Simulation summary

compound & functional & vertical distance across the interface [Å] \\
\hline
Sb(0001) on top of ThH2-type Pt$_2$Si(112) & r2SCAN+rVV10 & 2.48 \\
Re(0001) on top of HfO$_2$(110) (polar orthorhombic hafnia type) & r2SCAN+rVV10 & 1.41 \\
Ni(111) on Si3N4(10−10) (α-silicon nitride structure) & r2SCAN+rVV10 & 1.65 \\
Ni(001) on top of γ-LiAlO2-type LiAlO$_2$(100) & r2SCAN+rVV10 & 1.87 \\
W(110) on top of bixbyite-type Sc$_2$O$_3$(110) & r2SCAN+rVV10 & 1.78 \\
Pt(001) on top of TiSi$_2$(001) (C49 type) & r2SCAN+rVV10 & 1.42 \\
Au(111) on LaScO3(001) (orthorhombic perovskite structure) & r2SCAN+rVV10 & 2.32 \\
Ti(0001) on top of Al-terminated 211 MAX-type Ti$_2$AlC(0001) & r2SCAN+rVV10 & 2.27 \\
CuPd(110) on top of rock salt-type NaF(001) & r2SCAN+rVV10 & 2.67 \\
K(110) on HfO2(110) (polar orthorhombic hafnia structure) & r2SCAN+rVV10 & 2.10 \\
Pd(111) on top of Ca-terminated orthorhombic perovskite-type CaSnO$_3$(010) & r2SCAN+rVV10 & 2.32 \\
Co(0001) on top of fluorite-type CaF$_2$(110) & r2SCAN+rVV10 & 2.38 \\
Ni(001) on top of Ta-terminated ε-Fe2N-type Ta$_2$N(10$\bar{1}$1) & r2SCAN+rVV10 & 1.48 \\
In(101) on top of β-NaFeO2-type LiGaO$_2$(100) & r2SCAN+rVV10 & 2.36 \\
Pt3Sn(111) on Ga2O3(100) (β-gallia structure) & r2SCAN+rVV10 & 2.46 \\
Au(111) on top of wurtzite-type AlN(10$\bar{1}$0) & r2SCAN+rVV10 & 2.18 \\
Au(001) on top of ZrO$_2$(001) (baddeleyite type) & r2SCAN+rVV10 & 2.04 \\
CuAu(101) on top of lithiophosphate-type Li$_3$PO$_4$(010) & r2SCAN+rVV10 & 2.43 \\
Sn(100) on top of β-YF3-type YF$_3$(001) & r2SCAN+rVV10 & 2.68 \\
La(001) on top of zinc blende-type BAs(110) & r2SCAN+rVV10 & 2.10 \\
Ga(010) on top of monazite-type LaPO$_4$(001) & r2SCAN+rVV10 & 1.62 \\
Ta(110) on top of fluorite-type ThO$_2$(111) & r2SCAN+rVV10 & 1.81 \\
In(101) on top of orthorhombic perovskite-type CaZrO$_3$(001) & r2SCAN+rVV10 & 2.33 \\
Pt$_3$Sn(111) on top of GeO$_2$(100) (rutile type) & r2SCAN+rVV10 & 2.81 \\